First-principles data

compound & system & method & remark & Ē(third-lowest majority-spin Ti d level, CB) − E_VBM [eV] & bottom of the third-lowest majority-spin Ti d level in the conduction band (above the valence band edge) [eV] & top of the third-lowest majority-spin Ti d level in the conduction band (above the valence band edge) [eV] & filling of the third-lowest majority-spin Ti d level in the conduction band [%] & share on Ti of the third-lowest majority-spin Ti d level in the conduction band [%] \\
\hline
Ti-substituted InGaZnO4 (R3m, 25% of the Zn sublattice, 3.1×10²¹ cm⁻³) & Ga and Zn on separate crystal planes, periodically arranged neutral dopants, cell fixed to the undoped r2SCAN one, site point group m, spin-orbit interaction omitted & LAK on r2SCAN geometries & not checked against measurements; another form is close in energy, and other methods may prefer it; the valence band edge is ill-defined & 4.25 & 4.05 & 4.45 & 0.0 & 76 \\